DFT results

formula  symmetry  case  functional  remark  result
CdHg4SSeTe3  Cm  -  hybrid DFT (HSE06)  doubtful: it includes the strain energy of another functional's geometry  ΔH_mix relative to Cd5SSeTe3 (Cm) and Hg5SSeTe3 (Cm) -10.28 meV/atom
AuSr2Sb  Fm-3m  -  DFT-LDA  without LO-TO splitting  highest optical phonon frequency at Γ 125 cm⁻¹
Pt2LuLa  Amm2  -  DFT (r2SCAN)  -  volumetric mass density 12.71 g cm⁻³; average distance from each atom to its closest neighbor 2.922 angstrom; lattice constant a 4.501 angstrom; lattice parameter b 3.824 angstrom; length of lattice vector c 10.69 angstrom; ⟨d⟩ from the Lu site to its 7 NNs 3.004 angstrom
Al2Ru3Ta  P4/mmm  -  hybrid DFT (HSE06)  -  bulk modulus K 242 GPa
ordered In0.5Al0.5BN2  I-4  -  hybrid DFT (HSE06)  -  calculated energy band gap 4.21 eV
VNbZrN3  P-3m1  -  DFT (PBEsol)  -  average volume per atom 10.2 A^3/atom
ScAgO  P4/nmm  on the lattice of LuAgO  PBEsol+U  -  DOS near E_F (about ±0.2 eV) 0.304 states/eV per atom
SnInPt2  P4/mmm  -  DFT (PBEsol)  -  DOS near E_F (about ±0.2 eV) 0.332 states/eV per atom; Fermi velocity averaged over the Fermi surface 8.580 10⁵ m/s; free-carrier plasma energy averaged over all directions 6.691 eV; Drude ħω_p (ab-plane component) 6.686 eV; Drude plasma energy ħω_p along the c axis 6.702 eV; direction-averaged ρλ 10.63 10⁻¹⁶ Ω m²